V2AlC (space group P63/mmc), interstitial H, another low site, H next to 3 Al and 2 V, 1.67 Å from the nearest ideal Al site by RPBE on rescaled r2SCAN geometries (remark: not checked against measurements) -> relative energy (above r2SCAN's most stable site, which has H next to 3 V and 3 Al and 1 C; without zero-point energy) 0.22 eV
Mo3Al (space group Pm-3n), interstitial H atom, alternative low-energy site, H coordinated by 4 Mo, 1.75 Å from the nearest ideal Mo position by PBEsol on rescaled r2SCAN geometries (remark: not checked against measurements) -> E − E_ref (no ZPE, ref. = most stable site in r2SCAN, with H adjacent to 3 Mo + 1 Al) 0.07 eV
titanium disilicide (space group Fddd), interstitial O atom, alternative low-energy site, O coordinated by 2 Si, 1.26 Å from the nearest ideal Si position by r2SCAN+rVV10 on rescaled r2SCAN geometries (remark: not checked against measurements) -> E − E_ref (no ZPE, ref. = most stable site in r2SCAN, with O adjacent to 2 Si + 1 Ti) 0.04 eV
titanium trialuminide (space group I4/mmm), interstitial O atom, another low-energy site, O with 1 Ti and 4 Al neighbors, 1.83 Å from the nearest ideal Ti lattice position by PBEsol on rescaled r2SCAN geometries (remark: not checked against measurements) -> E − E_ref (no ZPE, ref. = most stable site in r2SCAN, with O adjacent to 3 Al + 2 Ti) 0.00 eV
Ti2AlC (space group P63/mmc), interstitial H atom, another low-energy site, H with 3 Al and 2 Ti neighbors, 1.76 Å from the nearest ideal Al lattice position by DFT-r2SCAN (remark: not checked against measurements) -> E − E_ref (no ZPE, ref. = most stable site in r2SCAN, with H adjacent to 1 Al + 3 Ti) 0.22 eV
Co (space group Fm-3m), interstitial F, ferromagnetic, another low site, F next to 6 Co, 1.78 Å from the nearest ideal Co site by PBEsol on rescaled RPBE geometries (remark: not checked against measurements) -> relative energy (above RPBE's most stable site, which has F next to 4 Co; without zero-point energy) 0.08 eV
IrAl (space group Pm-3m), interstitial N atom, another low-lying configuration, nitrogen surrounded by 4 aluminum and 2 iridium atoms, 1.50 Å from the nearest iridium position in the pristine host by PBEsol on rescaled r2SCAN geometries (remark: not checked against measurements; the real crystal is probably full of vacancies, unlike this ideal one) -> E − E_ref (no ZPE, ref. = most stable site in r2SCAN, with N adjacent to 4 Al + 2 Ir) 0.01 eV
tantalum heminitride (space group P-31m), interstitial H atom, another low-energy site, H with 6 Ta and 2 N neighbors, 2.14 Å from the nearest ideal Ta lattice position by RPBE on rescaled r2SCAN geometries (remark: not checked against measurements) -> E − E_ref (no ZPE, ref. = most stable site in r2SCAN, with H adjacent to 6 Ta + 2 N) 0.06 eV